Task: estimate the RPBE result for diffusion of the Si self-interstitial along the (112)[1-10] symmetric tilt grain boundary in C11b MoSi2 (remark: not checked against measurements).
Answer: migration barrier in the easiest direction minus the bulk's, plus the segregation energy -3.14 eV